transition-state theory on r2SCAN+rVV10 with PBEsol's prefactor gives one Mg adatom at the triangular-microfaceted B step of the Ti(0001) surface (remark: this method missed its lab check on barriers) a ledge-diffusion hop rate per path along the step bottom at 25 °C of 7.7e+09 s⁻¹, a ledge-diffusion hop rate per path along the step bottom at 100 °C of 2.5e+10 s⁻¹ and a ledge-diffusion hop rate per path along the step bottom at 250 °C of 9.6e+10 s⁻¹.
transition-state theory on PBEsol with r2SCAN+rVV10's prefactor gives a single iron adatom at an A-type step, with its square microfacet, on Au(111) (remark: the same calculation in r2SCAN+rVV10 missed its lab check on barriers; the adatom is metastable, as it's lower once it enters or rearranges the surface) a ledge-diffusion hop rate per path along the step bottom at 25 °C of 16 s⁻¹, a ledge-diffusion hop rate per path along the step bottom at 100 °C of 3100 s⁻¹, a ledge-diffusion hop rate per path along the step bottom at 250 °C of 1.3e+06 s⁻¹ and a ledge-diffusion hop rate per path along the step bottom at 400 °C of 3.5e+07 s⁻¹.